Ta–N bond cleavage in TaO(OH)$_2$-NHTaO(OH)$_2$ (a cluster model of an oxidized tantalum nitride surface) by H$_3$PO$_4$ in aqueous solution, 3 extra explicit H2O, [etchant] = 1 M, incoming ligand coordinates to the metal first
functional: r2SCAN-D4/SMD//B3LYP-D4
remark: this method missed its lab check; the change with temperature is unreliable; the metal has fewer neighbors than in many solids, so may react far more easily than its film; the metal may hold too few waters; ωB97M-V's barriers on metals are below measured ones; forms with a further bridge, which can be much lower, were left out
log10 of the Eyring rate per bond in s⁻¹ (80 °C, 1 mol/L of etchant): 3.1
log10 of the Eyring rate per bond in s⁻¹ (160 °C, 1 mol/L of etchant): 5.0

aqueous-phase B–O bond scission by HF$_2$⁻ in the borosilicate glass model cluster [B(OH)F$_2$-OSiH$_3$]⁻, dissociative route in 1 M etchant with 3 extra explicit solvent waters
functional: PBE0-D3(BJ)/SMD//B3LYP-D4
remark: this method missed its lab check; the change with temperature is unreliable; continuum solvation is poor at so high a charge; rough, as its top isn't a saddle
log10 of the Eyring rate per bond in s⁻¹ (80 °C, 1 mol/L of etchant): -1.4